Computed values

When cubic GaSb(110) on cubic BaF2(110) is calculated with r²SCAN+rVV10, the work of separation is 0.556 J/m^2, the smallest cross-interface atomic separation is 1.99 Å and the interface dipole potential is 2.57 eV.

When cubic ScPtSb(110) on monoclinic HgCdO2(100) is calculated with r²SCAN+rVV10, the work of separation is 1.90 J/m^2, the smallest cross-interface atomic separation is 2.00 Å and the interface dipole potential is -0.465 eV.

We ran r²SCAN+rVV10 on Fm-3m Ni(110) on R-3m B(11-20), fit 3 and found that its smallest cross-interface atomic separation is 1.91 Å and its interface dipole potential is 0.164 eV.

We ran r²SCAN+rVV10 on orthorhombic GaO2H(100) on cubic Si(100) and found that its smallest cross-interface atomic separation is 1.68 Å and its interface dipole potential is -0.0548 eV.

When cubic ZnGa2O4(110) on zinc-blende ZnTe(110) is calculated with r²SCAN+rVV10, the work of separation is 0.913 J/m^2, the smallest cross-interface atomic separation is 1.97 Å and the interface dipole potential is 0.0711 eV.

When orthorhombic MgZn2S3 in No. 36 is calculated with HSE06, the calculated E_gap is 3.88 eV.

When fcc Au(100)/orthorhombic SrCaSi(001), coincidence cell 4 is calculated with r²SCAN+rVV10 with HSE06 band edges (remark: this method failed a lab check: a barrier's change between two metals on one substrate), the n-type SBH is 0.409 eV and the p-type SBH is 0.433 eV.

When R-3m RbLaS2(10-14) on F-43m TiNiSn(110) is calculated with r²SCAN+rVV10, the work of separation is 1.16 J/m^2, the smallest cross-interface atomic separation is 2.38 Å and the interface dipole potential is -1.86 eV.

When bcc Li(100)/tetragonal BiOF(001) is calculated with r²SCAN+rVV10 with HSE06 band edges (remark: this method failed a lab check: a barrier's change between two metals on one substrate), the n-type SBH is 0.509 eV and the p-type SBH is 3.69 eV.

We ran r²SCAN+rVV10 on 6H SiC(0001)B on trigonal ZrS2(0001) and found that its work of separation is 0.735 J/m^2, its smallest cross-interface atomic separation is 2.19 Å and its interface dipole potential is -0.322 eV.

We ran r²SCAN+rVV10 with HSE06 band edges on fcc Ag(100)/δ-UO3(100) (remark: this method failed a lab check: a barrier's change between two metals on one substrate) and found that its n-type SBH is 0.338 eV and its p-type SBH is 2.00 eV.

When orthorhombic Sr2Nb2O7(010) on cubic SrTiO3(100), coincidence cell 2 is calculated with r²SCAN+rVV10, the work of separation is 1.36 J/m^2, the smallest cross-interface atomic separation is 2.04 Å and the interface dipole potential is -0.422 eV.

We ran r²SCAN+rVV10 on tetragonal Sr2ZnN2(001) on trigonal Sm2O2S(01-11) and found that its work of separation is 1.04 J/m^2, its smallest cross-interface atomic separation is 2.36 Å and its interface dipole potential is -1.89 eV.

When orthorhombic Cu2SnTe3(010) on orthorhombic Mo2C(101) is calculated with r²SCAN+rVV10, the work of separation is 2.24 J/m^2, the smallest cross-interface atomic separation is 2.02 Å and the V_CPD is 0.333 eV.

When bcc Ta(110) on tetragonal Ba2ZnN2(110) is calculated with r²SCAN+rVV10 (remark: this method failed a lab check: work of separation), the work of separation is 3.03 J/m^2.

When P63/mmc ZrNi3(10-11) on P-62m Pt2Ge(10-10) is calculated with r²SCAN+rVV10, the work of separation is 4.10 J/m^2, the smallest cross-interface atomic separation is 2.29 Å and the V_CPD is -0.658 eV.